Calculated properties

We ran HSE06 on SrMg$_{4}$Sc (#216) (+1.6% strain applied along the [110] axis) and found that its min. optical phonon freq. at Γ (imag. as negative) is 111.8 cm^-1.